AgZnAsO4 [I-4]
functional: DFT-r2SCAN
mean on site force constant (Ag): 47 N/m
mean on site force constant (Zn): 186 N/m
mean on site force constant (As): 764 N/m
mean on site force constant (O): 258 N/m